NiCl2(10-14), ligand transfer Cl* + HCOOH → HCOO* + HCl, which hands HCOO to a top Ni atom (originally bonded to 5 Cl), lateral cell area of 1.44 nm² / r2SCAN+rVV10 / length of the new O-Ni bond in the product: 2.06 Å